dissociative electron attachment to gas-phase CrOCl yielding O⁻ and CrCl; r²SCAN-D4//ωB97X-D3(BJ) (remark: not checked against measurements); thermochemical threshold energy at 0 K 3.74 eV
aniline adsorbed on Ge(100)-(2×1), with one H on each dimer atom, coverage 0.78 per nm², intact; RPBE-D3//r²SCAN+rVV10 (remark: not checked against measurements); adsorption energy (negative if bound) -0.39 eV
polar Pca2₁ phase of Hf₀.₅Zr₀.₅O₂ with 6.25 cat.% Fe and compensating vacancies on 1.56% of O sites, 0 GPa, Hf₁₅Zr₁₅Fe₂O₆₃ quasirandom supercell, single configuration; DFT-HSE06 (remark: not checked against measurements); calculated band gap (counting any defect levels) 3.74 eV
the reaction CF3C(O)O* → CF3CO* + O* on Ir(111); optB88-vdW//rev-vdW-DF2 (remark: not checked against measurements); reaction energy (each species adsorbed separately) 0.33 eV
LaMgRh [Pnma], crystal structure from r2SCAN, cell edges b, a, c in order of increasing length; LAK + Boltzmann transport with a constant mean free path (remark: the same calculation in r2SCAN missed its lab check; so anisotropic that a polycrystal's value can lie far from the mean); ordinary weak-field Hall coefficient at 295 K (negative if electron-like) (field along a) -6.18 ×10⁻¹⁰ m³/C; ordinary weak-field Hall coefficient at 295 K (negative if electron-like) (field along b) -4.25 ×10⁻¹⁰ m³/C; ordinary weak-field Hall coefficient at 295 K (negative if electron-like) (field along c) -0.032 ×10⁻¹⁰ m³/C; ordinary weak-field Hall coefficient at 295 K (negative if electron-like) (averaged over directions) -3.49 ×10⁻¹⁰ m³/C
an isolated pair of neutral Ne and Co atoms, lowest electronic state found, relative to the separate atoms; scalar-relativistic LDA (remark: not checked against measurements); interaction energy (1.6 Å apart) 1.778 eV; interaction energy (1.8 Å apart) 0.676 eV; interaction energy (2 Å apart) 0.220 eV; interaction energy (2.2 Å apart) 0.051 eV; interaction energy (2.4 Å apart) -0.013 eV; interaction energy (2.6 Å apart) -0.037 eV
Ru_1 on monolayer WSe₂; HSE06+D3(BJ)//r²SCAN+rVV10 (remark: the same calculation in r2SCAN+rVV10 missed its lab check on metal adatoms); adsorption energy from the free atom (negative if bound) -2.152 eV
decomposition step of surface-bound cyclic C(CHCH₂)CCCHCH to cyclic C(CHCH)CCCHCH plus adsorbed H on Ru(101̄5); rev-vdW-DF2; C-H distance in the transition state (breaking bond) 1.61 Å; magnitude of the transition state's imaginary frequency (rigid slab) 921 cm-1; net Bader charge on the adsorbate in the transition state -1.21 e; zero-point correction to the forward barrier -0.16 eV